First-principles data

## Ca5Ni2Sb (I4/mcm)
DFT-r2SCAN results
cell volume per atom: 27.0 Å^3/atom